Cu$_{3}$TaTe$_{2}$Se$_{2}$ (space group Cmm2, orthorhombic) was studied in ensemble Monte Carlo (on r2SCAN's valleys corrected by HSE06), where its fall of the electrons' velocity between the field of its maximum and twice that field equals 8 %, its maximum drift velocity of electrons equals 0.26 10⁷ cm/s, its field at which electrons reach 90% of their maximum velocity equals 27 kV/cm, its electron mobility along the field by Monte Carlo equals 160 cm²/(V s), its mean energy of electrons at 100 kV/cm equals 0.160 eV and its mean velocity of electrons over their first 50 nm at 100 kV/cm equals 0.29 10⁷ cm/s.
Within ensemble Monte Carlo (on r2SCAN's valleys corrected by HSE06), MgCdSi$_{2}$P$_{4}$ (space group I-4, tetragonal) is found to have a fall of the electrons' velocity between the field of its maximum and twice that field of 15 %, a maximum drift velocity of electrons of 1.29 10⁷ cm/s, a field at which electrons reach 90% of their maximum velocity of 42 kV/cm, an electron mobility along the field by Monte Carlo of 540 cm²/(V s), a mean energy of electrons at 100 kV/cm of 0.310 eV and a mean velocity of electrons over their first 50 nm at 100 kV/cm of 1.66 10⁷ cm/s.
Within ensemble Monte Carlo (on r2SCAN's valleys corrected by HSE06), LN-type ZnSnO$_{3}$ is found to have a fall of the electrons' velocity between the field of its maximum and twice that field of 30 %, a maximum drift velocity of electrons of 2.66 10⁷ cm/s, a field at which electrons reach 90% of their maximum velocity of 260 kV/cm, an electron mobility along the field by Monte Carlo of 230 cm²/(V s), a field at the electrons' peak velocity of 340 kV/cm and a mean energy of electrons at 300 kV/cm of 0.547 eV.
CuPt-type InGaP$_{2}$ was studied in ensemble Monte Carlo (on r2SCAN's valleys corrected by HSE06), where its fall of the electrons' velocity between the field of its maximum and twice that field equals 27 %, its maximum drift velocity of electrons equals 2.21 10⁷ cm/s, its field at which electrons reach 90% of their maximum velocity equals 11 kV/cm, its electron mobility along the field by Monte Carlo equals 3800 cm²/(V s), its field at the electrons' peak velocity equals 15 kV/cm and its mean energy of electrons at 100 kV/cm equals 0.693 eV.
Within ensemble Monte Carlo (on r2SCAN's valleys corrected by HSE06), ZnSnAsP (space group I2$_{1}$2$_{1}$2$_{1}$, orthorhombic) is found to have a fall of the electrons' velocity between the field of its maximum and twice that field of 30 %, a maximum drift velocity of electrons of 2.05 10⁷ cm/s, a field at which electrons reach 90% of their maximum velocity of 3.4 kV/cm, an electron mobility along the field by Monte Carlo of 7900 cm²/(V s), a field at the electrons' peak velocity of 4.9 kV/cm and a mean energy of electrons at 100 kV/cm of 0.592 eV.
CdZnGe$_{2}$As$_{4}$ (space group I-4, tetragonal) was studied in ensemble Monte Carlo (on r2SCAN's valleys corrected by HSE06), where its fall of the electrons' velocity between the field of its maximum and twice that field equals 30 %, its maximum drift velocity of electrons equals 2.351 10⁷ cm/s, its field at which electrons reach 90% of their maximum velocity equals 1.3 kV/cm, its electron mobility along the field by Monte Carlo equals 24000 cm²/(V s), its field at the electrons' peak velocity equals 1.8 kV/cm and its mean velocity of electrons over their first 50 nm at 100 kV/cm equals 6.48 10⁷ cm/s.
Ag$_{2}$InGaO$_{4}$ (space group C2/m, monoclinic) was studied in ensemble Monte Carlo (on r2SCAN's valleys corrected by HSE06), where its fall of the electrons' velocity between the field of its maximum and twice that field equals 33 %, its maximum drift velocity of electrons equals 2.36 10⁷ cm/s, its field at which electrons reach 90% of their maximum velocity equals 150 kV/cm, its electron mobility along the field by Monte Carlo equals 430 cm²/(V s), its field at the electrons' peak velocity equals 190 kV/cm and its mean energy of electrons at 300 kV/cm equals 1.418 eV.
Li$_{2}$SnN$_{2}$ (space group P-3m1, trigonal) was studied in ensemble Monte Carlo (on r2SCAN's valleys corrected by HSE06), where its fall of the electrons' velocity between the field of its maximum and twice that field equals 29 %, its maximum drift velocity of electrons equals 2.42 10⁷ cm/s, its field at which electrons reach 90% of their maximum velocity equals 200 kV/cm, its electron mobility along the field by Monte Carlo equals 580 cm²/(V s), its field at the electrons' peak velocity equals 290 kV/cm and its mean energy of electrons at 300 kV/cm equals 0.391 eV.